initially bare diamond(100), with symmetric dimers (2×1), then modified (added F: 2.0 per nm²), recoil ejection of F from the surface, PKA: outermost F with 1 F–C bond to the surface, direction: outward normal, cell: 1.01 nm², temperature: 0 K by r2SCAN molecular dynamics (remark: this method missed its lab check on differences between elements' cohesive energies) -> threshold energy for recoil ejection 5.54 eV, threshold recoil energy normalized to the frozen-atom removal energy 1.10
MoN (Pnma), one P atom captured by the N monovacancy, P with 6 Mo and 6 N neighbors, incl. vacancy formation, μ_P from PH3 with H2 released, μ_N from pure N by r2SCAN+rVV10 on rescaled r2SCAN geometries (remark: not checked against measurements; the defect's cell may have distorted, which slightly raises its energy) -> solution energy without ZPE correction 2.32 eV, heat of solution with the ZPE correction calculated in r2SCAN 2.17 eV
tetragonal O3SrTi, Ag substitutional on Ti (Ag_Ti), charge -1, spin 1, about C1 symmetry, nucleus: Ti with 6 O at 1.88 to 2.05 Å, 3.93 Å from the atom with the most spin, mean of 2 alike by HSE06 (remark: some of the distortion may be the host's own) -> spin density integrated over the atom's Voronoi cell 0.018 electrons, integrated s spin density inside the atomic PAW sphere 0.003 electrons, p-orbital spin population in the atom's PAW sphere 0.007 electrons, d-projected spin magnetization within the atom's PAW sphere 0.017 electrons
Ge–Ge bond cleavage in Ge(GeH3)3-GeH3 (Ge cluster model) by H2O, assisted by H3PO4, in aqueous solution, direct reaction in 1 M etchant without forming an adduct, 3 extra explicit solvent waters by ωB97M-V/C-PCM//B3LYP-D4 (remark: this method missed its lab check; a structure keeps a stray imaginary mode) -> ΔG of the product complex vs. separated reactants (25 °C) 85.0 kJ mol⁻¹